Calculated properties

Compound & System & Theory & Remark & Energy relative to AbbA BcA stacking [meV per unit cell] & Interlayer spacing between the facing atomic planes [Å] & Electrostatic potential step (vacuum above minus below) [mV] \\
\hline
bilayer of PtSSe (Se-Pt-S from the bottom) on GaS with its upper layer shifted 7/12 of the cell's long diagonal from AbbA AbC stacking & sites lettered from the bottom, anions in capitals, strained to a common lattice, AbbA BcA is at 1/3 & r²SCAN+rVV10 & not checked against measurements & 3.45 & 3.256 & -798.9 \\
parallel bilayer of CdI2-type ZnCl2 on GaS with its upper layer shifted 1/6 of the cell's long diagonal from AbbA AbC stacking & sites lettered from the bottom, anions in capitals, strained to a common lattice, AbbA BcA is at 1/3 & r²SCAN+rVV10 & not checked against measurements & 33.17 & 3.483 & 45.4 \\